According to RPBE on r2SCAN+rVV10 geometries, one Fe adatom on free-standing monolayer 1H-MoS$_2$ with three vacant S columns around one ring (remark: the same calculation in r2SCAN+rVV10 missed its lab check) has a binding strength at the deepest site, measured from the isolated atom (positive if bound) of 4.17 eV, an energy at the penetration transition state, referenced to the free atom of -2.81 eV, an energy relative to an adatom on the pristine sheet at its deepest site of -2.60 eV and an energy difference between the penetration transition state and an adatom on the pristine sheet, positive if the transition state is higher of -1.24 eV.
According to HSE06 hybrid DFT, an O vacancy with added F near the interface of amorphous Al2O3 on amorphous InGaZnO4 (2.0 Å into the amorphous Al2O3 from interface 2) (remark: one site in one model) has a net spin moment of the cell at charge +1 of 0.00 Bohr magnetons, a shortest bond length of the F atom, to Al, charge state +1 of 1.785 angstrom and an IAO charge on the fluorine atom (q = +1) of -0.48 e.
According to HSE06 + Boltzmann transport with a constant mean free path, Pd5SnP (P4/mmm) (r2SCAN structure) (remark: the same calculation in r2SCAN missed its lab check; the mean Hall coefficient's sign depends on the scattering that is assumed) has a weak-field ordinary Hall coefficient at 295 K with the magnetic field along the a axis of -1.00 ×10⁻¹⁰ m³/C, a low-field ordinary R$_H$ (295 K, H ∥ c) of -3.11 ×10⁻¹⁰ m³/C and a direction-averaged ordinary low-field Hall coefficient R$_H$ at 295 K (negative for electrons) of -1.70 ×10⁻¹⁰ m³/C.
At the transition-state theory on RPBE with r2SCAN+rVV10's prefactor level, a stepped Mo(110) surface with a single Al adatom at a close-packed step (remark: the same calculation in r2SCAN+rVV10 missed its lab check on barriers) shows a k$_{terrace}$ per path for hopping (T = 25 °C) of 92000 s⁻¹, a k$_{terrace}$ per path for hopping (T = 100 °C) of 3.2e+06 s⁻¹, a k$_{terrace}$ per path for hopping (T = 250 °C) of 1.8e+08 s⁻¹ and a k$_{terrace}$ per path for hopping (T = 400 °C) of 1.7e+09 s⁻¹.
At the rev-vdW-DF2 with HSE06 band edges level, Si on O's site in tetragonal PbTiO3 (P4mm) (on the 1b site with 1 Ti neighbours at a mean 1.76 Å, with the pure elements as reservoirs) (remark: an unsure finite-size correction; not checked against measurements) shows a defect formation energy at mid-gap of 3.18 eV and a favored charge state for the Fermi level at the gap center of 6 e.
At the transition-state theory on r2SCAN+rVV10 level, the reaction O-H* + HfI4 → O-HfI3* + HI at a full inhibitor layer of acetic acid (bound by AcOH + OH* → C2H3O2* + H2O; 3.4 per nm²) on OH-terminated amorphous SiO$_2$ (4.1 OH nm⁻²) (supercell area 1.45 nm², p$_{gas}$ = 10 Pa) (remark: not checked against measurements; a higher saddle may lie on the way; an unconfirmed saddle; one patch of a glass that a learned potential made; the slab has a lower form; with estimated vibrations) shows an E$_a$(from adsorbed state, 250 °C) in the Arrhenius rate law of 0.73 eV, a lg(A/s⁻¹) for the forward reaction of the adsorbed reactant, T = 250 °C of 13.1, a log10 of the first-order rate constant for reaction of the adsorbed species, in s⁻¹, at 250 °C of 6.1, a log10 of the reverse rate constant in s⁻¹ at 250 °C of 9.2 and a log10 of the reactive sticking coefficient at 250 °C of 0.0.
At the DFT (PBEsol) level, the gold impurity atom on the (111) facet of Ni (#225) (Au adsorbed at a terrace fcc site, one atom every 7.3 Å along the step direction, unreconstructed stepped (332) surface with 11.3 Å wide terraces separated by close-packed, {111}-microfaceted B steps) shows a magnetic moment on the Au atom of 0.1 Bohr magnetons.
According to PBE0-D3(BJ)//ωB97X-D3(BJ), the gas-phase insertion pathway from MoCl$_5$ + SiF$_2$ to Mo(SiClF$_2$)Cl$_4$ (remark: the same calculation in ωB97M-V missed its lab check on transition metals' reaction enthalpies) has an enthalpy change of the reaction at 298 K of -194.5 kJ mol⁻¹.
According to DFT-LDA, Y-substituted wurtzite Al$_{0.75}$Sc$_{0.25}$N (16.7% cation-site substitution) ((0001)-oriented film at +3% biaxial strain, single Al$_{28}$Sc$_{12}$Y$_8$N$_{48}$ special quasirandom structure, monodomain) (remark: not checked against measurements) has an e33 of 4.12 C/m2, an e31 of -0.86 C/m2, an e15 of -0.13 C/m2 and an effective piezoelectric stress coefficient e$_{31}$,f of a clamped film of -5.16 C/m2.
According to rev-vdW-DF2//r2SCAN+rVV10, MeOH adsorbed on bare β-Si3N4(0001) (coverage 0.67 per nm², reacted: split into CH3O (on Si) and H (on N), 1 O-H bond opened) (remark: not checked against measurements; the surface is metastable, as it has a lower form) has an adsorption energy of the reacted state relative to the gas-phase molecule (negative if exothermic) of -3.69 eV.
At the r2SCAN ΔSCF on r2SCAN+rVV10 geometries level, a Si atom (bonded to O and 3 Ir of the surface) of reacted SiH3 (split into Si (on Ir and O), OH (with O from the slab, with no bond to the surface) and 2 × H (on Ir)) on Ir(111), with a quarter layer of O in fcc hollows (2×2) (coverage 0.98 per nm²) (remark: its lab check passed, but had no case like this; other products may be lower) shows a Si 2p3/2 core-level binding energy relative to E$_F$ (calibrated against one experimental peak) of 100.43 eV.
According to CCSD(T)//ωB97X-D3(BJ), the gas-phase dissociative electron attachment e⁻ + EtOH → CH2CH2OH + H⁻ (parent molecule: ethanol) (remark: not checked against measurements) has a thermochemical threshold E$_{th}$(0 K) of 3.60 eV.
At the ωB97M-V/C-PCM//B3LYP-D4 level, Si–C bond cleavage in the SiC or SiCO cluster model Si(CH$_2$SiH$_3$)F$_2$-CH$_2$SiH$_3$ by HF in aqueous solution (3 additional explicit water molecules, 1 M etchant, associative mechanism) (remark: this method missed its lab check) shows a ΔG(separated reactants → reactant complex) at 25 °C of 37.7 kJ mol⁻¹, a Gibbs free energy difference ΔG at 25 °C of transition state 1 (Si-F formation accompanied by H transfer) with respect to the sum of the isolated reactants of 50.1 kJ mol⁻¹, a G(adduct intermediate) − G(separated reactants) at 25 °C of 52.7 kJ mol⁻¹, a ΔG(25 °C) for separated reactants → TS2 (2 H transfers accompanying Si–C cleavage) of 163.8 kJ mol⁻¹ and a relative free energy of the product complex (PC) at 25 °C, with the sum of the isolated reactants set to zero of -36.0 kJ mol⁻¹.
According to ωB97M-V/SMD//B3LYP-D4 with no outer waters, aqueous [NbO(OH)4(H2O)]⁻ (distorted octahedral, singlet) has a Nb–O(oxo) Wiberg bond order of 1.69, a smallest Nb–O(hydroxide) Wiberg bond index (WBI) of 0.62, a maximum niobium–hydroxide bond order (Wiberg) of 0.77 and a Nb–OH2 Wiberg bond index of 0.13.
At the transition-state theory on rev-vdW-DF2//r2SCAN+rVV10 level, the reaction RuO4 → RuO3* + O* at a full inhibitor layer of methanethiol (bound by MeSH → CH3S* + ½ H2; 6.1 per nm²) on bare Cu(111) (1.48 nm² cell, gas at 10 Pa) (remark: not checked against measurements; the adsorbed precursor is ionized, so this holds only at about one per cell; with estimated vibrations) shows a log10 of the first-order rate constant for reaction of the adsorbed species, in s⁻¹, at 250 °C of 9.1.
At the ωB97M-V/SMD//B3LYP-D4 with no outer waters level, the water-solvated [B(C$_2$H$_3$O$_2$)(OH)$_2$] complex (trigonal planar, singlet, ligand bound by 1 carboxyl O; ligand, in any protonation state: acetate) shows a HOMO eigenvalue of -10.971 eV, an ε$_{LUMO}$ (orbital may be diffuse) of 0.664 eV, a continuum solvation free energy ΔG$_{solv}$ of -41.2 kJ mol⁻¹ and a net dipole moment of 5.70 D.
At the r2SCAN meta-GGA level, the asymmetric (7 $\bar{5}$ 10)/(3 $\bar{1}$ 22) grain boundary with a misorientation of 64° in C11b MoSi$_2$ shows a V$_{xs}$/A of 0.40 angstrom, a nearest-neighbor Si-Si distance (shortest) of 2.26 angstrom, a d$_{min}$(Si-Mo) of 2.36 angstrom and a nearest-neighbor Mo-Mo distance (shortest) of 3.01 angstrom.
At the r2SCAN+rVV10 level, one C atom on free-standing monolayer h-BN with a divacancy (at its landing site) shows a perpendicular distance to the sheet mid-plane of 0.55 angstrom, a Bader charge q on the C atom of 0.89 e, a magnetic moment in the PAW sphere of C of 0.00 μB, a shortest distance between the guest C and the N atoms of the sheet of 1.39 angstrom, a maximum displacement d$_{max}$ of any atom in the sheet of 0.41 angstrom and a total spin moment M$_s$ of 0.00 Bohr magnetons.
According to DFT (PBEsol), Ba (#225) (relaxed using the r2SCAN functional) (remark: the lattice has imaginary phonons at 295 K in one or more functionals) has a v$_F$ (Fermi-surface average) of 2.97 ×10⁵ m/s.
At the HSE06 hybrid DFT level, the tetragonal P42/nmc phase of ZrO$_2$ with La (6.25% of cation sites) and Al (6.25% of cation sites), charge-balanced by vacancies on 3.12% of the O sublattice (zero pressure, one Zr$_{28}$La$_2$Al$_2$O$_{62}$ SQS) (remark: not checked against measurements; the tetragonal cell is distorted, and is tetragonal only on average) shows a calculated E$_{gap}$ (counting any defect levels) of 5.4 eV.
At the scalar-relativistic r2SCAN level, the isolated neutral I–Ba diatomic system (most stable electronic state found within the spin-unrestricted approach) shows a N↑ − N↓ at 1.5 Å separation of 3, a N↑ − N↓ at 1.6 Å separation of 3, a N↑ − N↓ at 1.8 Å separation of 1, a N↑ − N↓ at 2 Å separation of 1, a N↑ − N↓ at 2.2 Å separation of 1 and a N↑ − N↓ at 2.4 Å separation of 1.
At the HSE06 hybrid DFT level, N on O's site next to interstitial H in rutile GeO2 (P42/mnm) (charge +1, spin 1/2, about Cs symmetry, nucleus: N with 3 Ge at 1.90 to 1.95 Å, part of the defect and with the most spin) shows a PAW-sphere p spin population of the atom of 0.589 electrons.
At the r2SCAN-D4//ωB97X-D3(BJ) level, the gas-phase dissociative electron attachment e⁻ + MoCpH(CO)3 → MoH(CO)3⁻ + Cp (remark: not checked against measurements) shows a thermochemical threshold E$_{th}$(0 K) of 1.75 eV.
At the one-shot HSE06 on r2SCAN+rVV10 orbitals and geometries level, a free-standing (111) film of 5 cation layers cut from cubic P-43m HfO2 (with 4 H2O taken up on each face per 44 Å² cell) (remark: not checked against measurements) shows an E(parent bulk) − E(monoclinic P21/c bulk) of 184.8 meV per cation.
According to RPBE on r2SCAN+rVV10 geometries, single Sb atom on free-standing monolayer 1H-WS$_2$ with a V_WS3 vacancy complex (one W and three neighbouring S, cut from the upper face) (remark: the same calculation in r2SCAN+rVV10 missed its lab check) has a binding strength at the deepest site, measured from the isolated atom (positive if bound) of 1.71 eV, an energy at the penetration transition state, referenced to the free atom of -0.42 eV, an energy relative to an adatom on the pristine sheet at its deepest site of -1.80 eV and an energy difference between the penetration transition state and an adatom on the pristine sheet, positive if the transition state is higher of -0.51 eV.
At the r2SCAN-D4//ωB97X-D3(BJ) level, gaseous 1,3,5-C6H3F3 (name: 1,3,5-trifluorobenzene) (remark: this method's mean absolute error is over its lab check's limit; the ion is at best metastable) shows an EA_ad of -0.44 eV.
According to r2SCAN meta-GGA, Hf$_{0.5}$Zr$_{0.5}$O$_2$:Sr (3.12 cat%) in the monoclinic P21/c phase with compensating V_O on 1.56% of sites (in-plane lattice fixed to the polar phase's (001) plane at +1% biaxial strain, most stable orientation of this phase, one Zr$_{16}$Hf$_{15}$SrO$_{63}$ special quasirandom structure) (remark: not checked against measurements) has a shortest lattice parameter of the pseudocubic cell of 5.108 angstrom, a length of the middle pseudocubic axis of 5.271 angstrom and a longest pseudocubic lattice parameter of 5.331 angstrom.
At the r2SCAN-D4//ωB97X-D3(BJ) level, the gas-phase DEA reaction WFCl$_3$ + e⁻ → WCl$_3$⁻ + F (remark: not checked against measurements) shows a thermochemical threshold E$_{th}$(0 K) of 3.52 eV.
At the PBEsol (partly with r2SCAN force constants) + T-matrix and Boltzmann transport level, beryllium substituting for indium in zinc blende InAs (q = -1, no scattering by free electrons or holes) (remark: the same calculation in r2SCAN missed its lab check on dopants that give free carriers; the defect's scattering is probably a little low; the host's gap nearly or wholly closes in this functional) shows a critical defect density n$_c$ for a 10% loss of lattice thermal conductivity (LTC) at 300 K of 2e+19 per cm³ and a critical defect density n$_c$ for a 50% loss of lattice thermal conductivity (LTC) at 300 K of 3.1e+20 per cm³.
At the B2GP-PLYP-D3(BJ)//ωB97X-D3(BJ) level, the gas-phase electron-impact dissociative ionization WCl$_4$ + e⁻ → Cl⁺ + WCl$_3$ + 2e⁻ (remark: not checked against measurements) shows a thermochemical threshold E$_{th}$(0 K) of 16.80 eV.
At the ωB97M-V without VV10//ωB97X-D3(BJ) level, gaseous IrF3Cl (name: chlorotrifluoroiridium) shows a permanent electric dipole moment of 1.48 D.
At the LAK on r2SCAN geometries level, an In atom (bonded to 5 O at 2.05 to 2.24 Å) in low-density amorphous InGaZnO$_4$ (4.75 g/cm³) (undefected host, quenched structure no. 5) (remark: such values missed their lab check, which had only other elements; a learned potential made the glass; the sign means little, as η is near 1) shows a ¹¹⁵In quadrupolar coupling constant C_Q of 228 MHz.